P2 Pt8 Sr1 in C2/m by r2SCAN -> energy of formation -0.62 eV/atom
Ag1 S3 Sn1 Y1 in P2₁/m by r²SCAN+SOC -> r2SCAN gap with the coupling 1.45 eV
Mg4ZnO4(OH)2 in P-3m1 by r²SCAN+rVV10 -> field gradient Vzz (Zn) -0.16 ×10²¹ V/m², field gradient's asymmetry (Zn) 0.00, quadrupole coupling size (Zn) 0.471 MHz, highest NQR line (Zn) 0.141 MHz, field gradient Vzz (H) 4.62 ×10²¹ V/m², field gradient's asymmetry (H) 0.00
Ba4 Ir1 in Cmmm by r²SCAN+rVV10 -> electrons per atom (filled shells, Ba 5p) 6.0, band centre from the Fermi level (filled shells, Ba 5p) -14.14 eV, electrons per atom (filled shells, Ir 5d) 8.8, band centre from the Fermi level (filled shells, Ir 5d) -1.92 eV
K2 Li1 O4 Sb1 in I4̄ by r2SCAN -> quadrupole coupling size (Sb) 48.5 MHz, highest NQR line (Sb) 14.6 MHz, field gradient Vzz (O) 11.3 ×10²¹ V/m², field gradient's asymmetry (O) 0.17, quadrupole coupling size (O) 6.97 MHz, highest NQR line (O) 2.08 MHz
C2 Ca1 in R3̄m by r2SCAN -> hole mass (in the ab plane) 1.7 m_e, hole mass (along c) 0.55 m_e
Li₂C₂N₈·2H₂O in P1̄ by r²SCAN+rVV10 -> mean Bader basin volume (Li) 3.2 Å³, mean Bader basin volume (C) 6.1 Å³, mean Bader basin volume (O) 19.9 Å³, mean Bader basin volume (N) 13.3 Å³, mean Bader basin volume (H) 1.8 Å³
Bi1 P2 Sr4 in I4̄2d by r²SCAN+rVV10 -> permittivity at 633 nm (ε1) 6.0, permittivity at 633 nm (ε2) 0.24